Calculated properties

Crystal, Symmetry, Theory, Se 4p orbital occupancy per atom, Occupied Se 4p band center relative to the valence band maximum [eV]
Rb2TeSe, "Pnma, No. 62", r2SCAN+rVV10, 4.9, -1.73